Simulation summary

| Crystal | Space group | Case | Theory | Remark | Result |
|---|---|---|---|---|---|
| tetragonal NaBiS2 | I41/amd, #141 | - | r²SCAN+rVV10 | - | net magnetization 0.00 Bohr magnetons per atom |
| orthorhombic Ti2SnO5 | Pbam, #55 | - | DFT (r2SCAN) | - | ΔH_f -2.74 eV per atom |
| tetragonal BeSiP2 | P-4m2, #115 | - | DFT (r2SCAN) | - | ΔH_f -0.45 eV per atom |
| tetragonal KHf2N3 (101) | I4/mmm, #139 | - | DFT (r2SCAN) | - | surface energy σ 1.27 J/m^2 |
| tetragonal Sc27GeN24 | P4mm, #99 | - | DFT (r2SCAN) | - | bulk modulus B_0 172 GPa |
| cubic Fe2VAl | F-43m, #216 | neutral Al-site vacancy | DFT (r2SCAN) | - | total magnetic moment difference (cell with one vacancy minus perfect cell) 4.7 μB |
| Sn8W8O33 | P1 | - | r²SCAN+U | - | modulus of rigidity 38 GPa; Young's modulus 99 GPa |
| Zr24RuW7N48 | Cm | - | DFT (r2SCAN) | the magnetic order is undecided | largest atomic magnetic moment 0.83 μB; saturation magnetization 0.02 T; magnetic energy difference ΔE = E_other − E_FM (lowest-energy other order) 0.0 meV per magnetic atom |